Simulation summary

PBE+U run on Ga₃FeO₆ in R3 (remark: doubtful: it includes the strain energy of another functional's geometry) finished: enthalpy of mixing ΔH_mix from the R-3c end members Fe₂O₃ and Ga₂O₃ = -127.7 meV/atom